Simulation summary

## O/Mo(110) at +6% strain
BEEF-vdW (VASP, free layers: 3, k points: 12, layers: 6) results
O adsorption energy at 1/4 ML coverage: -4.02 eV
perpendicular stretch frequency ν_⊥ of O adatoms at 1/4 ML: 414 1/cm